First-principles data

crystal  symmetry  theory  remark  formation enthalpy [eV/atom]  observed
rhombohedral Au3InSc4  R-3m  r²SCAN  -  -0.79  -
tetragonal AcAgOTe  P4/nmm  TM  -  -1.98  -
cubic Co2PbSc  Fm-3m  r²SCAN  -  -0.10  -
monoclinic InO4W  P21/c  GGA-PBEsol  -  -1.87  -
PbO2  Pnma  HSE  -  -0.66  PbO2 (plattnerite, P42/mnm): formation enthalpy = -277.4 kJ/mol (298.15 K)
monoclinic Li2PbSe3Sn  Cm  optB88-vdW  -  -0.85  -
orthorhombic Al3Au5  Cmmm  optB86b-vdW  doubtful: it includes the strain energy of another functional's geometry  -0.27  -
rhombohedral LuNaPoTe  R-3m  PET-MAD-S 1.6+D3(BJ) (machine-learned potential)  -  -1.37  -
tetragonal ordered SnSe0.5Te0.5  P4/nmm  DFT-LDA  -  -0.37  -
orthorhombic Ca2Co3FeSi4  C222  GGA-PBEsol  -  -0.64  -
monoclinic AlAs3NSb3  Cm  DFT-LDA  -  0.11  -
tetragonal BaCsSb  P4/nmm  r²SCAN  -  -0.98  -
CaSnS2  P4/mmm  PET-OMAD-S (machine-learned potential)  -  -1.34  -
CsGaTe2  C2/c  HSE  doubtful: it includes the strain energy of another functional's geometry  -0.85  -
CaThBr6  C2/m  r²SCAN+D3(BJ)  -  -2.28  -
trigonal HgMn3SeTe3  P3m1  GGA-PBEsol  not the ground state  0.02  -